1. wurtzite ZnO (P63mc), Au on Zn's site, charge 0, spin 1/2, about Cs symmetry, nucleus: Zn with 4 O at 1.95 to 2.02 Å, 2.97 Å from the atom with the most spin, mean of 2 alike: r2SCAN on HSE06 geometries (remark: the isotropic part lacks core polarization) a_iso(⁶⁷Zn) -7.47 MHz, Zn-67 anisotropic HFCC A_dip (A∥ = A_iso + 2A_dip) -0.73 MHz